Calculated properties

[PBEsol on rescaled r2SCAN geometries] PtAl [P2₁3, No. 198], free-standing 0.61 nm diameter [110] nanowire, 14 atoms per repeat, as Al7Pt7 (remark: not checked against measurements; partly reconstructed from the ideal cut): excess energy over the bulk crystal (0 K) = 1.194 eV/atom, excess energy per nominal surface area (0 K) = 2.03 J/m²
[RPBE on rescaled r2SCAN geometries] Ta (tantalum) [Im-3m, No. 229], free-standing 0.66 nm thick (100) film, 4 atomic layers (remark: not checked against measurements): excess energy over the bulk crystal (0 K) = 0.889 eV/atom, excess energy per nominal surface area (0 K) = 2.55 J/m²
[RPBE on rescaled r2SCAN geometries] TiAl (titanium aluminide) [P4/mmm, No. 123], free-standing 0.45 nm diameter [001] nanowire, indices of the four-atom cell, 4 atoms per repeat, as Al2Ti2 (remark: not checked against measurements): excess energy over the bulk crystal (0 K) = 1.616 eV/atom, excess energy per nominal surface area (0 K) = 1.77 J/m²
[PBEsol on rescaled r2SCAN geometries] Ni₂Si (dinickel silicide) [Pnma, No. 62], free-standing 0.48 nm diameter [001] nanowire, 12 atoms per repeat, as Ni8Si4 (remark: not checked against measurements): excess energy over the bulk crystal (0 K) = 1.372 eV/atom, excess energy per nominal surface area (0 K) = 2.49 J/m²
[r2SCAN] Os (osmium) [P6₃/mmc, No. 194], free-standing 1.78 nm thick (11-20) film, 13 atomic layers (remark: not checked against measurements; the relaxation wasn't fully converged; magnetic here, unlike the bulk, perhaps spuriously): excess energy over the bulk crystal (0 K) = 0.430 eV/atom, excess energy per nominal surface area (0 K) = 4.37 J/m²
[r2SCAN on rescaled PBEsol geometries] Co (cobalt) [P6₃/mmc, No. 194], free-standing 0.85 nm diameter [0001] nanowire, 22 atoms per repeat (remark: not checked against measurements): excess energy over the bulk crystal (0 K) = 0.814 eV/atom, excess energy per nominal surface area (0 K) = 2.65 J/m²
[PBEsol on rescaled r2SCAN geometries] TiN [Fm-3m], free-standing 0.59 nm diameter [100] nanowire, 12 atoms per repeat, as Ti6N6 (remark: not checked against measurements): excess energy over the bulk crystal (0 K) = 0.820 eV/atom, excess energy per nominal surface area (0 K) = 2.05 J/m²
[PBEsol on rescaled r2SCAN geometries] Al₃Sc (scandium trialuminide) [Pm-3m, No. 221], free-standing 0.65 nm diameter [100] nanowire, 8 atoms per repeat, as Al6Sc2 (remark: not checked against measurements): excess energy over the bulk crystal (0 K) = 1.167 eV/atom, excess energy per nominal surface area (0 K) = 1.80 J/m²
[RPBE on rescaled r2SCAN geometries] W [Im-3m], free-standing 1.27 nm diameter [100] nanowire, 25 atoms per repeat (remark: not checked against measurements): excess energy over the bulk crystal (0 K) = 1.063 eV/atom, excess energy per nominal surface area (0 K) = 3.32 J/m²
[RPBE on rescaled r2SCAN geometries] TiSi₂ (titanium disilicide) [Fddd, No. 70], free-standing 0.95 nm diameter [010] nanowire, with a the shortest axis and c the longest, 42 atoms per repeat, as Ti14Si28 (remark: not checked against measurements; partly reconstructed from the ideal cut): excess energy over the bulk crystal (0 K) = 0.621 eV/atom, excess energy per nominal surface area (0 K) = 1.66 J/m²
[PBEsol on rescaled r2SCAN geometries] WSi₂ (tungsten disilicide) [I4/mmm, No. 139], free-standing 1.65 nm diameter [110] nanowire, 72 atoms per repeat, as W24Si48 (remark: not checked against measurements): excess energy over the bulk crystal (0 K) = 0.557 eV/atom, excess energy per nominal surface area (0 K) = 2.74 J/m²
[PBEsol on rescaled r2SCAN geometries] Mo (molybdenum) [Im-3m, No. 229], free-standing 0.62 nm diameter [100] nanowire, 6 atoms per repeat (remark: not checked against measurements): excess energy over the bulk crystal (0 K) = 2.035 eV/atom, excess energy per nominal surface area (0 K) = 3.25 J/m²
[RPBE on rescaled r2SCAN geometries] NiSi₂ (nickel disilicide) [Fm-3m, No. 225], free-standing 1.79 nm thick (100) film, 13 atomic layers, both faces Si-terminated (remark: not checked against measurements): excess energy over the bulk crystal (0 K, surplus atoms referred to diamond Si) = 0.126 eV/atom, excess energy per nominal surface area (0 K, surplus atoms referred to diamond Si) = 1.35 J/m²
[PBEsol] Pt (platinum) [Fm-3m, No. 225], free-standing 1.76 nm thick (100) film, 9 atomic layers (remark: not checked against measurements): excess energy over the bulk crystal (0 K) = 0.240 eV/atom, excess energy per nominal surface area (0 K) = 2.26 J/m²
[PBEsol] CoAl [Pm-3m], free-standing 0.2 nm thick (110) film, 1 atomic layer (remark: not checked against measurements): excess energy over the bulk crystal (0 K) = 1.642 eV/atom, excess energy per nominal surface area (0 K) = 2.33 J/m²
[PBEsol on rescaled r2SCAN geometries] Mo₃Al [Pm-3n, No. 223], free-standing 0.43 nm thick (100) film, 3 atomic layers, both faces Al/Mo-terminated (remark: not checked against measurements): excess energy over the bulk crystal (0 K, surplus atoms referred to Al metal) = 1.220 eV/atom, excess energy per nominal surface area (0 K, surplus atoms referred to Al metal) = 2.83 J/m²
[r2SCAN] IrAl [Pm-3m], free-standing 1.84 nm diameter [110] nanowire, 84 atoms per repeat, as Al42Ir42 (remark: not checked against measurements): excess energy over the bulk crystal (0 K) = 0.491 eV/atom, excess energy per nominal surface area (0 K) = 2.70 J/m²
[PBEsol on rescaled r2SCAN geometries] Ir (iridium) [Fm-3m, No. 225], free-standing 3.08 nm thick (100) film, 16 atomic layers (remark: not checked against measurements): excess energy over the bulk crystal (0 K) = 0.189 eV/atom, excess energy per nominal surface area (0 K) = 3.30 J/m²
[PBEsol on rescaled r2SCAN geometries] Al (aluminum) [Fm-3m, No. 225], free-standing 1.38 nm thick (111) film, 6 atomic layers (remark: not checked against measurements): excess energy over the bulk crystal (0 K) = 0.140 eV/atom, excess energy per nominal surface area (0 K) = 0.97 J/m²
[r2SCAN] Au (gold) [Fm-3m, No. 225], free-standing 1.47 nm diameter [111] nanowire, 69 atoms per repeat (remark: not checked against measurements): excess energy over the bulk crystal (0 K) = 0.325 eV/atom, excess energy per nominal surface area (0 K) = 1.09 J/m²
[PBEsol on rescaled r2SCAN geometries] ZrN (zirconium nitride) [Fm-3m, No. 225], free-standing 0.62 nm diameter [111] nanowire, 20 atoms per repeat, as Zr10N10 (remark: not checked against measurements): excess energy over the bulk crystal (0 K) = 1.374 eV/atom, excess energy per nominal surface area (0 K) = 2.88 J/m²
[RPBE on rescaled r2SCAN geometries] TiSi (titanium monosilicide) [Pnma, No. 62], free-standing 0.73 nm thick (010) film, 4 atomic layers (remark: not checked against measurements): excess energy over the bulk crystal (0 K) = 0.448 eV/atom, excess energy per nominal surface area (0 K) = 1.73 J/m²
[PBEsol on rescaled r2SCAN geometries] WC (tungsten carbide) [P-6m2, No. 187], free-standing 0.99 nm thick (0001) film, 7 atomic layers, both faces W-terminated (remark: not checked against measurements): excess energy over the bulk crystal (0 K, surplus atoms referred to W metal) = 0.476 eV/atom, excess energy per nominal surface area (0 K, surplus atoms referred to W metal) = 3.66 J/m²
[r2SCAN] CoSi2 [Fm-3m], free-standing 1.24 nm thick (100) film, 9 atomic layers, both faces Si-terminated (remark: not checked against measurements): excess energy over the bulk crystal (0 K, surplus atoms referred to diamond Si) = 0.249 eV/atom, excess energy per nominal surface area (0 K, surplus atoms referred to diamond Si) = 1.98 J/m²
[r2SCAN] NiSi [Pnma], free-standing 0.77 nm thick (100) film, 12 atomic layers, both faces Si-terminated and cut 0.87 Å above the next Ni layer (remark: not checked against measurements): excess energy over the bulk crystal (0 K) = 0.449 eV/atom, excess energy per nominal surface area (0 K) = 2.32 J/m²
[r2SCAN] TaP [I41md], free-standing 0.77 nm diameter [110] nanowire, 14 atoms per repeat, as Ta7P7 (remark: not checked against measurements; partly reconstructed from the ideal cut): excess energy over the bulk crystal (0 K) = 0.960 eV/atom, excess energy per nominal surface area (0 K) = 1.89 J/m²
[RPBE on rescaled r2SCAN geometries] Rh (rhodium) [Fm-3m, No. 225], free-standing 0.44 nm thick (111) film, 2 atomic layers (remark: not checked against measurements; the relaxation wasn't fully converged): excess energy over the bulk crystal (0 K) = 0.715 eV/atom, excess energy per nominal surface area (0 K) = 1.78 J/m²
[r2SCAN] NiAl (nickel monoaluminide) [Pm-3m, No. 221], free-standing 1.07 nm diameter [111] nanowire, 38 atoms per repeat, as Al19Ni19 (remark: not checked against measurements): excess energy over the bulk crystal (0 K) = 0.562 eV/atom, excess energy per nominal surface area (0 K) = 2.06 J/m²
[PBEsol on rescaled r2SCAN geometries] Cu (copper) [Fm-3m, No. 225], free-standing 1.35 nm diameter [100] nanowire, 45 atoms per repeat (remark: not checked against measurements): excess energy over the bulk crystal (0 K) = 0.410 eV/atom, excess energy per nominal surface area (0 K) = 1.96 J/m²
[PBEsol on rescaled r2SCAN geometries] NbP [I41md], free-standing 0.5 nm thick (100) film, 3 atomic layers (remark: not checked against measurements): excess energy over the bulk crystal (0 K) = 1.155 eV/atom, excess energy per nominal surface area (0 K) = 2.94 J/m²
[r2SCAN] CuAl₂ (copper dialuminide) [I4/mcm, No. 140], free-standing 1.1 nm thick (100) film, 11 atomic layers, both faces Al-terminated and cut 1.09 Å above the next Al layer (remark: not checked against measurements): excess energy over the bulk crystal (0 K, surplus atoms referred to Al metal) = 0.208 eV/atom, excess energy per nominal surface area (0 K, surplus atoms referred to Al metal) = 1.28 J/m²
[RPBE on rescaled r2SCAN geometries] RhSi (rhodium silicide) [P2₁3, No. 198], free-standing 0.81 nm thick (111) film, 12 atomic layers, unlike faces with the top one Rh-terminated and cut 0.81 Å above the next Si layer (remark: not checked against measurements): excess energy over the bulk crystal (0 K) = 0.332 eV/atom, excess energy per nominal surface area (0 K) = 1.64 J/m²